First-principles data

amorphous Al2O3 with 7.2 F atoms/nm², surface Al atom (bonded to F and 3 O; 1.6 Å below the adsorbate-free surface's top heavy atom) beside intact adsorbed AlEt3, 0.90 nm⁻² coverage / r2SCAN on r2SCAN+rVV10 geometries (remark: one small patch, and a learned potential made the glass; the surface is metastable, as it has a lower form; partly dissociated, with a bond stretched by over 18%; a bond of the surface opens) / ground-state Bader charge of Al: 2.49 e / Bader charge on Al in the core-hole state, including the charge of the hole: 2.95 e